{"compound": "gas-phase dissociative electron attachment e⁻ + MeSO3H → CH2SO2OH + H⁻", "system": "parent molecule: methanesulfonic acid", "method": "CCSD(T)//ωB97X-D3(BJ)", "remark": "not checked against measurements", "thermochemical threshold energy at 0 K [eV]": 3.73}
{"compound": "gas-phase electron-impact dissociative ionization e + ZrH₂F → ZrHF⁺ + H + 2e", "method": "CCSD(T)//ωB97X-D3(BJ)", "remark": "not checked against measurements", "thermochemical threshold energy at 0 K [eV]": 10.24}
{"compound": "ion-pair production in the gas phase (e + RuOF → RuO⁺ + F⁻ + e)", "method": "B2GP-PLYP-D3(BJ)//ωB97X-D3(BJ)", "remark": "not checked against measurements; a ground state's spin is unsure; spin-contaminated", "thermochemical threshold energy at 0 K [eV]": 9.75}
{"compound": "gas-phase dissociative electron attachment e⁻ + GeHMe2 → GeHMe + CH3⁻", "method": "r2SCAN-D4//ωB97X-D3(BJ)", "remark": "not checked against measurements", "thermochemical threshold energy at 0 K [eV]": 2.26}
{"compound": "gas-phase dissociative ionization e⁻ + PMe2(iPr) → PMe2⁺ + iPr + 2 e⁻", "method": "CCSD(T)//ωB97X-D3(BJ)", "remark": "not checked against measurements", "thermochemical threshold energy at 0 K [eV]": 10.90}
{"compound": "the gas-phase dissociative electron attachment e⁻ + BH2(SMe) → BH2 + SMe⁻", "method": "CCSD(T)//ωB97X-D3(BJ)", "remark": "not checked against measurements", "thermochemical threshold energy at 0 K [eV]": 2.95}
{"compound": "gas-phase dissociative electron attachment e⁻ + SeCl(SMe) → Se(SMe) + Cl⁻", "method": "CCSD(T)//ωB97X-D3(BJ)", "remark": "not checked against measurements", "thermochemical threshold energy at 0 K [eV]": -1.19}
{"compound": "gas-phase dissociative ionization e⁻ + BMe2(OtBu) → BMe(OtBu)⁺ + CH3 + 2 e⁻", "method": "PBE0-D3(BJ)//ωB97X-D3(BJ)", "remark": "not checked against measurements", "thermochemical threshold energy at 0 K [eV]": 9.45}
{"compound": "the gas-phase dissociative ionization e⁻ + Ta(NEt)H3 → TaH3 + NEt⁺ (rearranged) + 2 e⁻", "method": "r2SCAN-D4//ωB97X-D3(BJ)", "remark": "not checked against measurements", "thermochemical threshold energy at 0 K [eV]": 13.28}
{"compound": "Cu⁺ + I + 2e⁻ channel of gas-phase CuI electron ionization", "method": "r2SCAN-D4//ωB97X-D3(BJ)", "remark": "not checked against measurements; includes a large, rough spin-orbit shift", "thermochemical threshold energy at 0 K [eV]": 11.12}
{"compound": "gas-phase dissociative ionization e⁻ + Nb(O)Me → NbO⁺ + CH3 + 2 e⁻", "method": "PBE0-D3(BJ)//ωB97X-D3(BJ)", "remark": "not checked against measurements", "thermochemical threshold energy at 0 K [eV]": 9.76}
{"compound": "gas-phase dissociative ionization e⁻ + Ga(O)Me → GaO + CH3⁺ + 2 e⁻", "method": "CCSD(T)//ωB97X-D3(BJ)", "remark": "not checked against measurements", "thermochemical threshold energy at 0 K [eV]": 12.78}
{"compound": "ion-pair production in the gas phase (e + SiF(NH₃) → Si(NH₃)⁺ + F⁻ + e)", "method": "r2SCAN-D4//ωB97X-D3(BJ)", "remark": "not checked against measurements", "thermochemical threshold energy at 0 K [eV]": 9.15}
{"compound": "electron attachment to an isolated GeCl₃(NCO) molecule with dissociation into neutral GeCl₃ and the NCO⁻ anion", "method": "PBE0-D3(BJ)//ωB97X-D3(BJ)", "remark": "not checked against measurements", "thermochemical threshold energy at 0 K [eV]": 0.39}
{"compound": "gas-phase dissociative electron attachment e⁻ + Nb(NEt2)3 → Nb(NEt2)2⁻ + NEt2", "method": "r2SCAN-D4//ωB97X-D3(BJ)", "remark": "not checked against measurements", "thermochemical threshold energy at 0 K [eV]": 2.90}
{"compound": "electron-attachment-induced cleavage of vapor-phase MnCl₃ into neutral MnCl₂ and the atomic chlorine anion", "method": "ωB97M-V//ωB97X-D3(BJ)", "remark": "not checked against measurements", "thermochemical threshold energy at 0 K [eV]": -1.98}
{"compound": "the gas-phase dissociative electron attachment e⁻ + MoBr(CO)2 → Mo(CO)2 + Br⁻", "method": "PBE0-D3(BJ)//ωB97X-D3(BJ)", "remark": "not checked against measurements; a ground state's spin is unsure", "thermochemical threshold energy at 0 K [eV]": 0.48}
{"compound": "process BCl(AsH₃)(g) + e⁻ → B(AsH₃)(g) + Cl⁺(g) + 2e⁻", "method": "ωB97M-V//ωB97X-D3(BJ)", "remark": "not checked against measurements; the neutral has a lower form", "thermochemical threshold energy at 0 K [eV]": 18.16}
{"compound": "the gas-phase ion-pair formation e⁻ + HfPh(OMe)3 → HfPh(OMe)2⁺ (rearranged) + OCH3⁻ + e⁻", "method": "B2GP-PLYP-D3(BJ)//ωB97X-D3(BJ)", "remark": "not checked against measurements", "thermochemical threshold energy at 0 K [eV]": 9.51}
{"compound": "the gas-phase dissociative electron attachment e⁻ + TiCl2(NH2) → TiCl(NH2)⁻ + Cl", "method": "ωB97M-V//ωB97X-D3(BJ)", "remark": "not checked against measurements", "thermochemical threshold energy at 0 K [eV]": 3.90}
{"compound": "gas-phase ion-pair formation e⁻ + (SiMe2OMe)2O → CH3Si(O)(CH3)OCH3⁻ + SiMe2(OMe)⁺ + e⁻", "system": "parent molecule: 1,3-dimethoxytetramethyldisiloxane", "method": "r2SCAN-D4//ωB97X-D3(BJ)", "remark": "not checked against measurements", "thermochemical threshold energy at 0 K [eV]": 8.84}
{"compound": "electron-attachment-induced fragmentation of vapor-phase RuOF into RuF⁻ and neutral O", "method": "r2SCAN-D4//ωB97X-D3(BJ)", "remark": "not checked against measurements; a ground state's spin is unsure", "thermochemical threshold energy at 0 K [eV]": 3.91}
{"compound": "gas-phase dissociative electron attachment e⁻ + NHtBu → tBu + NH⁻", "system": "parent molecule: tert-butylaminyl radical", "method": "ωB97M-V//ωB97X-D3(BJ)", "remark": "not checked against measurements", "thermochemical threshold energy at 0 K [eV]": 2.99}
{"compound": "electron-attachment-induced cleavage of vapor-phase MoOCl into neutral MoCl and the atomic oxygen anion", "method": "r2SCAN-D4//ωB97X-D3(BJ)", "remark": "not checked against measurements", "thermochemical threshold energy at 0 K [eV]": 4.80}